phonons alone in r²SCAN, at 300 K predicts that CaNiCuP2 (space group I-4m2) has an electronic mean free path ℓ at T = 300 K of 13.8 nm. phonons alone in PBEsol, at 300 K predicts that ordered YGa0.5Al2.5 (space group Amm2) has an electronic mean free path ℓ at T = 300 K of 10.2 nm. phonons alone in PBEsol, at 300 K gives Ti4AlC3 (space group P63/mmc) an electronic mean free path ℓ at T = 300 K of 14.5 nm. phonons alone in PBEsol, at 300 K gives Mg2HfB6 (space group P6/mmm) an electronic mean free path ℓ at T = 300 K of 15.2 nm. phonons alone in PBEsol, at 300 K gives KHg (space group P-1) an electronic mean free path ℓ at T = 300 K of 8.4 nm. phonons alone in PBEsol, at 300 K gives Sc2GaAl5 (space group P4/mmm) an electronic mean free path ℓ at T = 300 K of 18.5 nm. phonons alone in PBEsol, at 300 K predicts that ScTi2B4C (space group R-3m) has an electronic mean free path ℓ at T = 300 K of 18.6 nm. phonons alone in PBEsol, at 300 K gives K7LiTe (space group P-6m2) an electronic mean free path ℓ at T = 300 K of 24.1 nm. phonons alone in PBEsol, at 300 K gives Pd2Pt8As3Se5 (space group P1) an electronic mean free path ℓ at T = 300 K of 7.6 nm. phonons alone in r²SCAN, at 300 K predicts that V5Si3B (space group P63/mcm) has an electronic mean free path ℓ at T = 300 K of 4.3 nm and a phonon contribution to the electrical resistivity at 300 K of 40.47 uOhm cm. phonons alone in PBEsol, at 300 K gives Zr5Al2SiN (space group C2/m) an electronic mean free path ℓ at T = 300 K of 1.6 nm. phonons alone in PBEsol, at 300 K predicts that ScTi2B6 (space group P6/mmm) has an electronic mean free path ℓ at T = 300 K of 22.2 nm. phonons alone in PBEsol, at 300 K gives CaRh3Ga2 (space group P6/mmm) an electronic mean free path ℓ at T = 300 K of 6.3 nm. phonons alone in PBEsol, at 300 K gives Ca2Cu9Au (space group Pmmm) an electronic mean free path ℓ at T = 300 K of 17.1 nm. the Boltzmann equation for a metal (on r²SCAN's electron-phonon coupling, with PBEsol's spin-orbit correction) predicts that W2C (space group Pbcn) has an electronic mean free path ℓ at T = 300 K of 3.1 nm, a phonon contribution to the electrical resistivity at 300 K of 45.88 uOhm cm, an electrical resistivity of a square nanowire 8 nm wide at 300 K (r2SCAN, with any SOC correction) of 51.8 uOhm cm, a Drude relaxation time at 300 K (r2SCAN, with any spin-orbit correction) of 5.7 fs, a maximum-to-minimum directional resistivity ratio from r2SCAN with any spin-orbit coupling correction of 1.55 and a minimum over directions of the phonon-limited resistivity ρ at 300 K (r2SCAN, with SOC correction if any) of 39.65 uOhm cm. As measured, it has a resistivity of 76 μΩ cm (orthorhombic). phonons alone in PBEsol, at 300 K gives Sc3B3N (space group P-3m1) an electronic mean free path ℓ at T = 300 K of 11.7 nm. phonons alone in PBEsol, at 300 K predicts that Ti2AlC MAX phase has an electronic mean free path ℓ at T = 300 K of 15.9 nm. phonons alone in PBEsol, at 300 K gives Ti5In2C3 (space group R-3m) an electronic mean free path ℓ at T = 300 K of 16.1 nm. phonons alone in r²SCAN, at 300 K predicts that DyCdGa (space group P63mc) has an electronic mean free path ℓ at T = 300 K of 27.0 nm. phonons alone in PBEsol, at 300 K predicts that In3GeO6 (space group Cmc21) has an electronic mean free path ℓ at T = 300 K of 14.9 nm. phonons alone in PBEsol, at 300 K predicts that Li2Y2MgHfZr3N8 (space group P3m1) has an electronic mean free path ℓ at T = 300 K of 8.7 nm. phonons alone in PBEsol, at 300 K predicts that CuBe4Al (space group F-43m) has an electronic mean free path ℓ at T = 300 K of 21.1 nm. phonons alone in PBEsol, at 300 K gives LiZr2ON2 (space group I4/mmm) an electronic mean free path ℓ at T = 300 K of 5.8 nm. phonons alone in PBEsol, at 300 K gives WC-type MoC an electronic mean free path ℓ at T = 300 K of 23.3 nm. phonons alone in PBEsol, at 300 K gives LiTi5C4O2 (space group P-3m1) an electronic mean free path ℓ at T = 300 K of 20.2 nm. phonons alone in PBEsol, at 300 K predicts that Zr2Al5Si (space group P-4m2) has an electronic mean free path ℓ at T = 300 K of 18.8 nm. phonons alone in PBEsol, at 300 K predicts that ScHfB4 (space group C2/m) has an electronic mean free path ℓ at T = 300 K of 18.2 nm. phonons alone in r²SCAN, at 300 K predicts that Y4ZrRuRhN (space group Cc) has an electronic mean free path ℓ at T = 300 K of 1.9 nm and a phonon contribution to the electrical resistivity at 300 K of 172.78 uOhm cm. phonons alone in PBEsol, at 300 K predicts that ZrSiSe (space group P4/nmm) has an electronic mean free path ℓ at T = 300 K of 25.3 nm. phonons alone in r²SCAN, at 300 K predicts that CaMgAg5 (space group I-4m2) has an electronic mean free path ℓ at T = 300 K of 19.5 nm. phonons alone in PBEsol, at 300 K predicts that Na5Ca2LaN2 (space group R-3m) has an electronic mean free path ℓ at T = 300 K of 21.6 nm. phonons alone in PBEsol, at 300 K gives Ca2N (space group R-3m) an electronic mean free path ℓ at T = 300 K of 29.7 nm.